Calculated properties

r²SCAN run on orthorhombic FeCoP(112) surface (space group Pnma, orthorhombic) finished: WF = 4.61 eV